Computed values

r²SCAN+rVV10 gives a free-standing (011) film of 4 cation layers cut from polar orthorhombic (Pca21) ZrO2 (polar axis c, with 1 × (F⁻ added on the positive face and O replaced by F on the negative face) per 38 Å² cell) (remark: not checked against measurements; rough, as the bare film leaves this phase) an energy of reaction of HF with the clean slab to give surface charges and H2O, per charge pair (negative if downhill) of -1.843 eV. r²SCAN+rVV10 predicts that the reaction C2H2(g) → C2H2* (addition to dangling bonds; one C atom bonds to each site) at the two atoms of one dimer (bare Ge and bare Ge) on clean Si(001)-2×1 (2.36 nm² cell) has a shorter of the two new C-Ge bond distances in the product of 1.97 Å and a length of the longer of the two newly formed C–Ge bonds in the product of 1.99 Å.